Simulation summary

ordered Ge0.5Si0.5C (space group No. 115), +2% biaxial strain parallel to (001) by PBEsol on HSE06 bands + SOC (remark: doubtful) => average electron mobility in the strained plane at 300 K 748.8 cm2/V·s, μp at 300 K (isotropic average) 202.1 cm2/V·s, mean mobility of holes parallel to the strained plane at 300 K 201.6 cm2/V·s, p-type carrier mobility at 300 K, perpendicular to the plane of applied strain 203.1 cm2/V·s